Formula & Symmetry & Method & Result \\
\hline
Ni₂InGe & No. 11 & r2SCAN meta-GGA & 4s-projected electron count per Ge site in the occupied bands 1.5; occupied Ge 4s band centre relative to EF -8.97 eV; 4p-projected electron count per Ge site in the occupied bands 2.9; occupied Ge 4p band centre relative to EF -3.88 eV \\
Ac₄Ti₄O₁₁ & No. 6 & r²SCAN+U & 2p-projected electron count per O site in the occupied bands 4.8; O 2p-band center vs. VBM (occupied states) -5.70 eV \\
Sr₂Pt₄Ga₃Sb & No. 115 & r2SCAN meta-GGA & 5s-projected electron count per Sb site in the occupied bands 1.6; occupied Sb 5s band centre relative to EF -10.13 eV; 5p-projected electron count per Sb site in the occupied bands 3.5; occupied Sb 5p band centre relative to EF -3.95 eV \\
K3Pu3SnS8 & R-3m & r²SCAN+rVV10 & 3p-projected electron count per K site in the occupied bands 6.0; occupied K 3p band centre relative to EF -14.20 eV; 6d-projected electron count per Pu site in the occupied bands 2.0; 5f-projected electron count per Pu site in the occupied bands 5.1; occupied Pu 5f band centre relative to EF -1.09 eV; 5s-projected electron count per Sn site in the occupied bands 1.3 \\